Calculated properties

compound; space group; system; functional; remark; result
one Re atom on free-standing monolayer 1T-SnS2 with two S vacancies, one in each face and as close as they can be; -; -; rev-vdW-DF2 on r2SCAN+rVV10 geometries; "the same calculation in r2SCAN+rVV10 missed its lab check; a second code binds it more weakly"; binding energy at the most stable site, relative to the free atom (positive = bound) 6.47 eV
gas-phase unimolecular decomposition of the RuO₂Cl₂ cation to RuO₂Cl + Cl⁺; -; -; ωB97M-V//ωB97X-D3(BJ); not checked against measurements; dissociation energy at 0 K 4.80 eV
4H-SiC; No. 186; Ga-on-Si substitution paired with a C vacancy, at the hexagonal Si site and the quasi-cubic C site, total magnetic moment 1 μB (charge 0) and 0 μB (charge -1), metastable state of charge 0; HISS; "a lower electronic state was found; such values missed their lab check"; FWHM at 0 K of the luminescence from hole capture by a centre of charge -1 0.42 eV
interstitial H in amorphous In-Ga-Zn oxide (In:Ga:Zn = 1:1:4); -; mean over sites, Fermi level at the conduction band minimum, against ½H2; DD-PBE0; "a learned potential made the glass; not checked against measurements; some of its traps are shallow in r2SCAN, and may ionise in a larger cell"; defect formation energy E^f[X^q] for q = -1 0.18 eV
a-HfO₂ (6.7 OH/nm²); -; "reaction HfCl4 → HfCl3* + Cl* at a full inhibitor layer of methanesulfonic acid (bound by MeSO3H + OH* → CH3SO3* + H2O; 4.2 per nm²), less one molecule per cell,, 10 Pa gas pressure, 1.19 nm² cell"; transition-state theory on ωB97M-V//r2SCAN+rVV10; "not checked against measurements; one patch of a glass that a learned potential made; other bonds change too; the product can fall back, so it assumes a further step that takes 1 s; the reference layer relaxed to a lower form; with estimated vibrations"; "log10 of net reaction events per site per second at 150 °C, disregarding competing reactions -8.0; log10 of net reaction events per site per second at 250 °C, disregarding competing reactions -7.0; log10 of net reaction events per site per second at 350 °C, disregarding competing reactions -7.9"
amorphous form of InGaZnO₄; -; "Zn atom (neighbours O at 1.92, 2.00 and 2.08 Å; H at 1.69 Å; nearest metal Ga at 2.99 Å; 1.69 Å from the defect) at an O vacancy holding two H (charge 0; as two H on metals; the missing O was bonded to 1 Ga and 2 Zn; nearest metals Zn at 1.5 Å, Zn at 2.7 Å, Zn at 2.8 Å, Zn at 3.5 Å and Ga at 3.5 Å)"; DFT (r2SCAN); "not checked against measurements; a learned potential made the glass; the structure isn't a minimum in HSE06; includes a lasting rearrangement of the glass; with the core hole its sign may differ"; "initial-state zinc 1s core-electron binding energy minus its mean value in the film without defects 0.45 eV; Zn 1s binding energy shift in the initial-state approximation, relative to the same atom without the defect 0.01 eV"
Ge; No. 227; N on Ge's site at the intrinsic stacking fault on (111), 0 charge state, its own carrier present, heavy-doping regime; r2SCAN (VASP); -; "Bader charge on N at the site closest to the fault plane -1.2 e; d_min(N–Ge) at the site closest to the fault plane 2.131 Å; distance of the N atom from its nominal position when occupying the site nearest the fault plane 0.02 Å; net atomic charge of N from Bader analysis, far from the fault -1.2 e; shortest N–Ge bond length far from the fault 2.132 Å; N off-site displacement (far from the fault plane) 0.01 Å"
V₄P₃; No. 63; -; optB88-vdW//rev-vdW-DF2; not checked against measurements; formation energy per atom (from solid V and black phosphorus) -0.83 eV/atom
alpha-Al₂O₃; No. 167; Cr-on-Al substitution, charge 0, spin 3/2, about C3 symmetry, nucleus: Al with 6 O at 1.85 to 1.97 Å, 3.49 Å from the atom with the most spin, mean of 3 alike; hybrid DFT (HSE06); the isotropic part lacks core polarization; "a_iso(²⁷Al) 1.56 MHz; ²⁷Al anisotropic hyperfine constant b (A∥ = a + 2b) 0.55 MHz"
polar orthorhombic (Pca21) ZrO2 with Y on 12.5% of the cation sites and compensating vacancies on 3.12% of the O sites, with the dopants clustered on neighbouring sites; -; stress-free, Zr28Y4O62 cell, single domain, axis 1 the long one and 3 along the polarization as counted from fluorite; DFT-PBEsol; "not checked against measurements; the polar phase is strongly distorted"; "d33 piezoelectric coefficient 0.5 pm/V; d31 piezoelectric coefficient 0.5 pm/V; d32 piezoelectric coefficient -2.7 pm/V; d15 piezoelectric coefficient 3.3 pm/V; d24 piezoelectric coefficient 13.6 pm/V; clamped-film piezoelectric coefficient d33,f along c -0.30 pm/V"
fluorinated bixbyite Y₂O₃(111) with 3.1 F/nm²; -; reaction Y* + 3 F* + 3 Hacac(g) → Y vacancy + Y(acac)3(g) + 3 HF(g) at a top Y atom (originally bonded to 3 O and 3 F), 1.94 nm² surface cell; rev-vdW-DF2//r2SCAN+rVV10; r2SCAN+rVV10 missed its lab check on which materials etch; net reaction energy per atom removed 6.74 eV
gaseous InMe(dmae); -; name: (2-dimethylaminoethoxo)(methyl)indium; ωB97M-V//ωB97X-D3(BJ); -; "energy of the optimised cation relative to the vertically ionised molecule -1.15 eV; change in anion energy upon geometry optimization from the neutral structure -0.52 eV"
the gas-phase dissociative electron attachment e⁻ + HfOF → HfO + F⁻; -; -; PBE0-D3(BJ)//ωB97X-D3(BJ); not checked against measurements; thermochemical threshold Eth(0 K) 2.66 eV
Si(100)-(2×1) surface with all dimers doubly occupied by F (one per dimer atom); -; recoil ejection of SiF from the surface, center-of-mass impulse on SiF along the outward normal, with its Si atom 1.51 Å below the highest atom and 3 Si-Si bonds to the substrate, cell area 1.18 nm², T = 0 K; DFT (r2SCAN); on a coarse k-mesh that may miss the band edges; calculated initial band gap of the slab (before the kick) 1.44 eV
freestanding AlN thin film with (10-10) orientation and 2 cation layers derived from the wurtzite structure (P63mc); -; adsorbate-free; PBEsol on r2SCAN+rVV10 geometries; "not checked against measurements; it may have no barrier to the lower form; only metastable"; "surface energy per unit area (mean of both faces) 2.21 J/m^2; formation energy E_f with respect to bulk wurtzite (P63mc) 1062.9 meV per cation; magnitude of the vacuum potential step across the slab 0.00 eV"
W; Im-3m; P migration by the interstitial mechanism; PBEsol on rescaled r2SCAN geometries; "not checked against measurements; the barrier differs much at the rougher settings that chose the path"; "migration energy for three-dimensional diffusion excluding zero-point energy 0.35 eV; 3D diffusion barrier with r2SCAN zero-point correction 0.32 eV"